Calculated properties

| Crystal | Space group | Case | Method | Remark | Result |
|---|---|---|---|---|---|
| ScOCl | Pmmn | Cl_{O} | hybrid DFT (HSE06) | further charges may be stable | (+/0) defect level above the top of the valence band 4.48 eV; donor ionization energy (+/0) 1.52 eV; acceptor ionization energy (0/−) 4.68 eV; (0/−) defect level below the bottom of the conduction band 1.32 eV |
| Zn2As2O7 | C2/c | F_{O}, Wyckoff position 8f (0.05, 0.35, 0.44) | hybrid DFT (HSE06) | - | (+/−) defect level above the top of the valence band 2.76 eV; (+/−) defect level below the bottom of the conduction band 1.43 eV |